PBEsol on r2SCAN geometries run on W2C (tungsten hemicarbide) (P-31m), Si dissolved, chemical potentials bounded by the elemental phases or spontaneous vacancy formation, competing compounds not considered (remark: the same calculation in r2SCAN missed its lab check) finished: activation energy for W-vacancy-mediated diffusion at equilibrium under W-rich conditions, referenced to the most stable site = 3.85 eV, activation energy for W-vacancy-mediated diffusion at equilibrium under C-rich conditions, referenced to the most stable site = 3.75 eV